Computed values

Si0.5Ge0.5(100)-(2×1), with one H on each dimer atom, etch step (*Ge)(*GeH)(*Si)SiH + H2O(g) → (*Ge)(*Si)SiH(OH) + *GeH2 (H2O breaking the Si-Ge dimer bond), at a site where one Si atom starts bonded to H at 1.49, Si at 2.36, Ge at 2.40, Ge at 2.45 Å, 1.22 nm² cell by r2SCAN+rVV10 (remark: one random arrangement of the alloy) → zero-point correction to the activation barrier (from the adsorbed state) 0.00 eV, zero-point correction to the transition-state energy (relative to the separated reactants) 0.05 eV, zero-point correction to the adsorption energy before reaction 0.05 eV, zero-point correction to the reaction energy (from the separated reactants to the product) 0.00 eV
calcium- and silicon-codoped wurtzite GaN, with 16.7% and 16.7% of cation sites occupied, respectively, (0001) film at +2% biaxial strain, one quasi-random Ga32Ca8Si8N48 cell by r2SCAN+rVV10 → volume per cation site 24.17 Å³, c/a ratio 1.556, mean internal parameter u 0.3860, mean in-plane stress (positive if tensile) 6.2 GPa
dissociation of adsorbed CH3F into CH3* and F* on Si-terminated NbSi2(10-12) by harmonic transition-state theory on r2SCAN+rVV10//rev-vdW-DF2 (remark: the same calculation in rev-vdW-DF2 missed its lab check on barriers; a structure isn't fully relaxed) → log10 of the forward rate constant in s⁻¹ (200 °C) 5.7, log10 of the forward rate constant in s⁻¹ (300 °C) 7.1, log10 of the forward rate constant in s⁻¹ (400 °C) 8.0, log10 of the backward rate constant in s⁻¹ (300 °C, per site at unit coverages) -13.6, log10 of the reaction probability per collision from the gas (300 °C) -5.4
ordered Ge0.25Si0.75 (P-4m2), Ni dopant on a Si site (Ni_Si), an ordered alloy, on the 1c site with 4 Si neighbours at a mean 2.36 Å by DD-RSH-CAM (remark: less sure for a partly filled d or f shell; a charge may not be stable; this method missed its lab check) → transition level above valence band (-1/-2) 0.86 eV, transition level below conduction band (-1/-2) 0.03 eV
adsorbate-free Si(100) with buckled Si-Si dimers in a p(2×2) arrangement, surface Si atom (bonded to 3 Si, and to O of the adsorbate; 0.5 Å below the adsorbate-free surface's top heavy atom) beside intact adsorbed EtOH, coverage 0.85 per nm² by r2SCAN on r2SCAN+rVV10 geometries → Bader charge of Si (ground state) 0.18 e, Bader charge of Si (with the core hole, counting its charge) -0.57 e
monoclinic HfO2, space group P21/c, with Zr substituted on 50% of the cation sublattice, stress-free, one quasi-random Hf16Zr16O64 cell by GGA-PBEsol → shortest edge of the pseudocubic cell 5.112 Å, middle edge of the pseudocubic cell 5.194 Å, longest edge of the pseudocubic cell 5.283 Å
the gas-phase reaction WCl5(CO) → WCl5 + CO by PBE0-D3(BJ) → W-C distance to the leaving ligand in the reactant 2.174 Å, total Wiberg-Mayer bond order to the leaving ligand 0.54, relaxed force constant of the bond that breaks 128 N/m, Bader charge on the leaving ligand in the reactant -0.01 e, electronic dissociation energy to unrelaxed fragments 98 kJ/mol
InGaZnO4 (P2/m), Zn on In's site, Ga and Zn ordered in rows, charge -1, on the In site with 6 O at 2.15 to 2.21 Å by r²SCAN (remark: such values missed their lab check) → initial-state O 1s binding-energy shift from the perfect crystal (mean over 2 atoms 2.1 Å from the defect's centre) -0.59 eV, initial-state O 1s binding-energy shift from the perfect crystal (mean over 4 atoms 2.2 Å from the defect's centre) -0.60 eV, initial-state O 1s binding-energy shift from the perfect crystal (mean over 2 atoms 3.3 Å from the defect's centre) -0.28 eV
IrO2 (P4_2/mnm), H at an interstitial site (H_i), most stable site, H next to 1 O, H taken from H2 gas by r2SCAN+rVV10 on rescaled r2SCAN geometries (remark: not checked against measurements) → solution energy (without zero-point energy) 0.01 eV, solution energy (with zero-point energy from r2SCAN) 0.20 eV
SiH3 adsorbed on Mo(110) precovered with 2.7 N(CH3)2 per nm², 1.12 nm² cell by optB88-vdW//rev-vdW-DF2 (remark: the same calculation in rev-vdW-DF2 missed its lab check on clean surfaces) → formation energy (against SiH4(g) and H2(g)) -2.05 eV, change in adsorption energy from the clean surface (positive if weaker) -0.09 eV
reaction HCl* → Cl* + H* on Sc/Si-terminated ScSi(010) (axes c < a < b) by harmonic transition-state theory on optB88-vdW//rev-vdW-DF2 (remark: the same calculation in rev-vdW-DF2 missed its lab check on barriers; the program warned about an electronic state; probably too high; no saddle, as the path falls straight to the products; a reactant or product has no intact minimum) → log10 of the backward rate constant in s⁻¹ (300 °C, per site at unit coverages) -7.8
gas-phase electron-impact dissociative ionization TiCl2Br + e⁻ → Br⁺ + TiCl2 + 2e⁻ by ωB97M-V//ωB97X-D3(BJ) (remark: not checked against measurements) → thermochemical threshold energy at 0 K 15.34 eV
bare (111)-oriented rhodium surface, C atom (in C2H6Al; bonded to 3 H and Al, and to Rh of the surface) of reacted AlHMe2 (split into C2H6Al (on Rh) and H (on Rh)), coverage 1.01 per nm² by r2SCAN ΔSCF on r2SCAN+rVV10 geometries (remark: its lab check passed, but had no case like this; other products may be lower) → core-level C 1s binding energy (from the Fermi level, calibrated to one measured line) 283.46 eV
Mo(OH) adsorbed on Si-terminated Mo3Si(110) by rev-vdW-DF2 → shortest bond from adsorbate Mo to surface Mo 2.42 Å, shortest bond from adsorbate Mo to surface Si 2.56 Å, Mo-O bond length within the adsorbate 1.90 Å, O-H bond length within the adsorbate 0.97 Å
Zr⁺ + H⁻ ion-pair channel in gas-phase electron–ZrH collisions by ωB97M-V//ωB97X-D3(BJ) (remark: not checked against measurements; a ground state's spin is unsure; an atom's spin-orbit lowering may be too small) → thermochemical threshold energy at 0 K 8.30 eV
bare Cu(100), ordered monolayer of the thiol C12H26S (R-SH → RS* + ½ H2, R = dodecyl), 3.94 molecules per nm², 1 per cell by rev-vdW-DF2 (remark: this kind of calculation missed its lab check; without the metal adatoms that real thiolates bind) → monolayer thickness (from the uncoated surface's top atom to the molecules', not counting H) 12.3 Å
a-SiO2 (4.1 OH/nm²), reaction [C2H2N3]* + HfCl4 → Cl* + [C2H2N3]HfCl3 at a full inhibitor layer of 1,2,4-triazole (bound by triazole + OH* → C2H2N3* + H2O; 3.4 per nm²), less one molecule per cell,, 1.45 nm² cell by r2SCAN+rVV10 (remark: not checked against measurements; one patch of a glass that a learned potential made; the slab has a lower form) → transition-state energy (relative to the separated reactants) -0.05 eV, activation barrier (from the adsorbed state) 1.64 eV, reaction energy (from the separated reactants to the adsorbed products) -1.30 eV, reaction energy (from the separated reactants to the separated products) 0.23 eV
As in place of one Ni atom 2.0 Å below the ferromagnetic Ni(111) surface by BEEF-vdW on rescaled rev-vdW-DF2 geometries (remark: the same calculation in rev-vdW-DF2 missed its lab check on pure metals) → substitution energy (As taken from gaseous AsH3 minus 3/2 H2, Ni returned to ferromagnetic solid Ni) -1.07 eV, segregation energy (from the like site 4.0 Å deep, negative if this site is favored) 0.04 eV
amorphous oxide of In and Zn in the atomic ratio 1:2, O atom (bonded to 1 In and 3 Zn; to 1 In and 2 Zn without the defect; 3.61 Å from the defect) at an O vacancy holding two H (charge 0; as two H on metals; the missing O was bonded to 4 In; nearest metals In at 2.3 Å, In at 2.6 Å, In at 2.6 Å, In at 2.8 Å and Zn at 3.0 Å) by HSE06 on r2SCAN geometries (remark: such values missed their lab check; a learned potential made the glass) → quadrupole coupling C_Q of ¹⁷O -1.33 MHz
bare C54-TiSi2(001), reaction [C4H9S]* + MoCl5 → Cl* + [C4H9S]MoCl4 at a full inhibitor layer of butanethiol (bound by BuSH → C4H9S* + H*; 5.1 per nm²), 1.57 nm² cell by optB88-vdW//r2SCAN+rVV10 (remark: not checked against measurements; from a constrained structure, not a true saddle; other bonds change too; the adsorbed precursor is ionized, so this holds only at about one per cell; the slab has a lower form) → activation barrier (from the adsorbed state) 1.52 eV
amorphous TiO2 with 4.1 OH per nm², reaction MoCl5 → MoCl4* + Cl* at a full inhibitor layer of butanethiol (bound by BuSH + OH* → C4H9S* + H2O; 2.7 per nm²), less one molecule per cell,, 1.46 nm² cell by r2SCAN+rVV10 (remark: not checked against measurements; one patch of a glass that a learned potential made) → reaction energy (from the separated reactants to the adsorbed products) -1.54 eV
Ru (0001), bare, reaction Hf(NMe2)4 → Hf(NMe2)3* + NMe2* (Hf(NMe2)4 = tetrakis(dimethylamido)hafnium) at a full inhibitor layer of pyridine (bound by pyridine → pyridine*; 2.5 per nm²), 1.57 nm² cell by r2SCAN+rVV10 (remark: not checked against measurements; from a constrained structure, not a true saddle) → transition-state energy (relative to the separated reactants) 1.18 eV, activation barrier (from the adsorbed state) 2.14 eV, shift of the transition-state energy by the inhibitor (inhibited less uninhibited surface, each at its best site) 4.38 eV
aqueous-phase association [TeO(OH)2(H2O)] + HF ⇌ [TeF(OH)3(H2O)] by LC-ωPBE-D3(BJ)/SMD//B3LYP-D4 with no outer waters (remark: not checked against measurements, and ωB97M-V/SMD's mean absolute error on binding constants is 8.1 log units) → log10 of the equilibrium constant at 25 °C 6.3
an O vacancy near the interface of Al2O3 on cation-terminated In0.5Ga0.5As(001), 5.8 Å into the amorphous Al2O3 from interface 1, the upper cation-terminated (001) face of In0.5Ga0.5As against Al2O3, total charge +1, reaction: H in the O vacancy → the vacancy + H on a nearby anion by HSE06 + transition-state theory with a kT/h prefactor (remark: one path at one site in one model; not checked against measurements) → log10 of the zero-point-corrected forward rate per second (at 125 °C) -16.8, log10 of the zero-point-corrected forward rate per second (at 400 °C) -4.4
regular C-C bond with added 2 H near the interface of SiO2 on the polar faces of 4H-SiC (model 4), 1.1 Å into the 4H-SiC from interface 1, the Si face, (0001), of 4H-SiC against SiO2 by TASK (remark: one site in one model; a metastable level in HSE06; the passivant doesn't stay bonded at the defect; the defect moves or rebonds away from this site; the same calculation in HSE06 missed its lab check) → transition level above valence band of 4H-SiC (+4/+3) 0.00 eV
zinc blende GaN with Be on 8.33% of the cation sites and O on 8.33% of the anion sites, stress-free, one quasi-random Ga44Be4N44O4 cell by r²SCAN (remark: not checked against measurements) → energy relative to the wurtzite phase 7.9 meV per formula unit
gaseous FeI(CO)4, name: tetracarbonyliodoiron by ωB97X-D3(BJ) → zero-point energy 0.939 eV
bare AlN(10-10), band of the skeletal bend at Al bonded to four N (mixed with the antisymmetric Al-N stretch of N bonded to three Al and Si; skeletal bend at Si bonded to three C and N; the lower in wavenumber of 2 such; one mode per cell) at the reacting site after the step SiMe3(NMe2) → SiMe3* + NMe2*, 0.9 nm² cell by r2SCAN+rVV10 (remark: the product may have lower forms) → share of the named motion in the band 25 %
isolated neutral Sn–Hf atom pair, lowest electronic state found, head-on collision, by centre-of-mass energy by scalar-relativistic MP2 (remark: not checked against measurements; lacks spin-orbit coupling, which matters here) → distance of closest approach (at 1 eV) 2.019 Å, distance of closest approach (at 3 eV) 1.932 Å, distance of closest approach (at 10 eV) 1.752 Å, distance of closest approach (at 30 eV) 1.522 Å, distance of closest approach (at 100 eV) 1.236 Å
gaseous SiH3(vinyl) by PBE0-D3(BJ) → dipole moment 0.75 D, HOMO energy -8.02 eV, theoretical HOMO-LUMO gap 7.46 eV, zero-point energy 175.3 kJ/mol, standard entropy at 298 K 286 J/(mol K), harmonic wavenumber of the strongest infrared band 924 cm-1
4H-SiC (P6_3mc), complex of the C vacancy and a N dopant on a C site (V_C–N_C), 4H polytype, charge 0, spin 1/2, on the hexagonal site of C and the quasi-cubic site of C, about Cs symmetry, nucleus: Si with 3 C at 1.88 to 1.92 Å and 1 Si at 2.63 Å, with the most spin, mean of 2 alike by HSE → net spin on the atom (in its Voronoi cell) 0.227 electrons, net s spin on the atom (in its PAW sphere) 0.025 electrons, net p spin on the atom (in its PAW sphere) 0.088 electrons, net d spin on the atom (in its PAW sphere) 0.006 electrons
Rh_6/TiC(100) (clean surface), lowest form found, unreacted with the surface by RPBE (remark: the same calculation in r2SCAN+rVV10 missed its lab check; a larger cell may hold a lower, longer shape) → binding energy per atom against isolated adatoms (positive if bound) 0.68 eV, energy per atom relative to the bulk metal 0.67 eV, binding energy per atom against free atoms (positive if bound) 4.32 eV